{"formula": "L21 VFe2Si", "xc": "DFT-r2SCAN", "ρ_calc [g/cm^3]": 7.10, "E_hull (compound itself excluded from the hull) [meV per atom]": -21, "atomization energy per atom [eV atom⁻¹]": 5.03, "D(EF) [per eV per atom]": 0.36}